Simulation summary

Heusler NbRu2Al (biaxial ε∥ = +1%, (001) plane) was studied in PET-OMat-S (machine-learned potential), where its strain energy equals 3.724 meV/atom and its mean biaxial stress (tension positive) equals 4.013 GPa.
Within PBEsol, Ca2AgZn [P4/mmm] is found to have a ΔHf of -0.24 eV/atom.
Within N12-SX, Au2NiGa [P4/mmm, tetragonal] is found to have a theoretical Eg of 0.00 eV.
Within HISS, Ag2Ga2TeSe3 [C2] is found to have a highest zone-center phonon frequency of the computed cell of 247.1 1/cm.